Compound, Space group, System, Functional, Result
ordered TlAlPSb₀.₅As₀.₅, Pm, 2/2 superlattice, r2SCAN, mean As–neighbor distance (4 nearest neighbors) 2.543 Å; mean Sb–neighbor distance (4 nearest neighbors) 2.688 Å
ordered GaP₀.₅As₀.₅, Cm, -, r2SCAN, mean As–neighbor distance (4 nearest neighbors) 2.434 Å